Simulation summary

[DD-PBE0 on HSE06 geometries] h-BN (P63/mmc), N on B's site next to a vacancy of B, at the measured lattice, charge -2, spin 1/2, about C1 symmetry, nucleus: B with 3 N at 1.43 to 1.48 Å, 2.39 Å from the atom with the most spin: isotropic ¹¹B hyperfine coupling a = -1.79 MHz, axial ¹¹B hyperfine coupling b (A∥ = a + 2b) = 5.12 MHz, quadrupole coupling eQVzz/h of ¹¹B = 3.22 MHz, net spin on the atom (in its Voronoi cell) = 0.088 electrons
[HSE06] 4H-carborundum (P63mc), complex of B replacing C and Ge replacing Si, 4H polytype, charge +1, spin 1, on the hexagonal site of Si and the quasi-cubic site of C, about C1 symmetry, nucleus: B with 3 Si at 1.93 to 2.00 Å and 1 Ge at 2.04 Å, part of the defect and with the most spin (remark: the ground state is unsure; in a test radical the isotropic part was over 25% off the all-electron value): isotropic ¹¹B hyperfine coupling a = 7.79 MHz, axial ¹¹B hyperfine coupling b (A∥ = a + 2b) = -10.2 MHz